{"compound": "H3PO4-induced Si–N bond scission at the SiF2-NH unit of the silicon nitride model ring SiF2NH(SiH2NH)3 in water", "system": "3 additional explicit H₂O, etchant at 1 mol L⁻¹, associative reaction path", "method": "r2SCAN-D4/SMD//B3LYP-D4", "remark": "this method missed its lab check; the change with temperature is unreliable; ωB97M-V's Si-N barriers are far below those from measured etch rates", "log₁₀(k_TST/s⁻¹) per bond (80 °C, [etchant] = 1 M)": 4.4, "log₁₀(k_TST/s⁻¹) per bond (160 °C, [etchant] = 1 M)": 4.0}
{"compound": "product complex of the gas-phase ligand exchange Nb(N(CH3)2)5 + AlH(CH3)2 → NbH(N(CH3)2)4 + Al(N(CH3)2)(CH3)2", "system": "singlet spin state", "method": "PW6B95-D3(BJ)//ωB97X-D3(BJ)", "remark": "not checked against measurements", "relative enthalpy ΔH at 298 K (isolated reactants taken as zero) [kJ/mol]": -168.6}